r2SCAN+rVV10 gives a hexagonal NbN(10-10)/orthorhombic perovskite KNbO3(100) stack, fit 2 a closest atomic contact across the interface of 1.87 angstrom and an interfacial dipole shift of 3.48 eV.
r2SCAN+rVV10 gives a cubic Ar(100)/cubic BP(100) stack, fit 4 an ideal work of separation of 0.131 J/m^2, a closest atomic contact across the interface of 3.52 angstrom and an interfacial dipole shift of -0.0986 eV.
r2SCAN+rVV10 predicts that a cubic HfB12(110)/monoclinic TaON(100) stack, fit 2 has a closest atomic contact across the interface of 1.41 angstrom and an interfacial dipole shift of 0.0680 eV.
r2SCAN+rVV10 gives Fm-3m Au(110) on P-62m SrP(10-10) (remark: this method failed a lab check: work of separation) an ideal work of separation of 2.08 J/m^2.
r2SCAN+rVV10 with HSE06 band edges gives the skutterudite CoSb3(110)/cubic YNiBi(110) interface a VBM of CoSb3 relative to YNiBi of -0.0921 eV and a CBM of CoSb3 relative to YNiBi of 0.483 eV.
r2SCAN+rVV10 with HSE06 band edges gives the cubic ZnSe(110)/rhombohedral RbHoO2(10-11) interface (remark: 4f levels left out) a VBM of ZnSe relative to RbHoO2 of 0.693 eV and a CBM of ZnSe relative to RbHoO2 of -2.03 eV.
r2SCAN+rVV10 predicts that Ca3AlAs3 (space group Pnma) has a magnetic moment of 0.00 μB per atom.
r2SCAN+rVV10 predicts that an orthorhombic TcP3(100)/6H SiC(10-10) stack has a closest atomic contact across the interface of 1.67 angstrom and an interfacial dipole shift of -0.347 eV.